Calculated properties

W (Im-3m), ordered alloy with Ge on 1 of 16 W sites, neutral W15Ge cell of symmetry Pm-3m, in tension along [100], other stresses relaxed / r²SCAN / transverse strain ε⊥ orthogonal to [010] and the load under an applied tensile strain of 15%: -4.8 % / transverse strain ε⊥ orthogonal to [010] and the load under an applied tensile strain of 16.2%: -5.3 % / transverse strain ε⊥ orthogonal to [010] and the load under an applied tensile strain of 17.5%: -5.8 %